DFT results

PdPtAg$_4$ [Pmmm, orthorhombic] / r²SCAN / volume: 16.4 Å³/atom